DFT results

C9H6Br3F6N3O4S2 (P-1) was studied in r2SCAN+rVV10, where its average volume of fluorine atoms by Bader partitioning equals 15.3 Å^3. Within r²SCAN, NdCoC$_2$ (Cc) is found to have an average volume of neodymium atoms by Bader partitioning of 17.3 Å^3, an average volume of cobalt atoms by Bader partitioning of 12.8 Å^3 and an average volume of carbon atoms by Bader partitioning of 10.8 Å^3.